Computed values

Within HSE06, a Be–Ti defect pair (Be_Ga–Ti_Ga) in β-gallia (charge +1, spin 1/2, on the Ga site with 4 O at a mean 1.84 Å and the Ga site with 6 O at a mean 2.00 Å, about Cs symmetry, nucleus: Ga with 4 O at 1.82 to 1.86 Å, 3.24 Å from the atom with the most spin) (remark: the isotropic part lacks core polarization) is found to have an isotropic ⁶⁹Ga hyperfine coupling a of -2.15 MHz and an axial ⁶⁹Ga hyperfine coupling b (A∥ = a + 2b) of 0.48 MHz.
Within r2SCAN on HSE06 geometries, Mn on Ga's site next to a vacancy of N in wurtzite GaN (P63mc) (charge -1, spin 2, about C1 symmetry, nucleus: Ga with 3 N at 1.95 to 1.98 Å, 2.83 Å from the atom with the most spin) (remark: may be spin-contaminated; the isotropic part lacks core polarization; in a test radical the isotropic part was over 25% off the all-electron value) is found to have an isotropic ⁶⁹Ga hyperfine coupling a of -49.4 MHz and an axial ⁶⁹Ga hyperfine coupling b (A∥ = a + 2b) of -2.92 MHz.
Within DD-PBE0 on HSE06 geometries, an O–Si defect pair (O_P–Si_Ga) in zinc-blende gallium(III) phosphide (charge +1, spin 1/2, about Cs symmetry, nucleus: Ga with 4 P at 2.36 to 2.38 Å, 3.8 Å from the atom with the most spin, mean of 2 alike) (remark: this charge is never the stable one; the isotropic part lacks core polarization) is found to have an isotropic ⁶⁹Ga hyperfine coupling a of 49.4 MHz and an axial ⁶⁹Ga hyperfine coupling b (A∥ = a + 2b) of 2.88 MHz.
As on Ga's site next to Be on Ga's site in zinc-blende GaAs (F-43m) (charge 0, spin 1/2, about Cs symmetry, nucleus: Ga with 4 As at 2.45 to 2.46 Å, 14.16 Å from the atom with the most spin) was studied in DD-PBE0 on HSE06 geometries (remark: the isotropic part lacks core polarization), where its isotropic ⁶⁹Ga hyperfine coupling a equals 36.6 MHz and its axial ⁶⁹Ga hyperfine coupling b (A∥ = a + 2b) equals -0.51 MHz.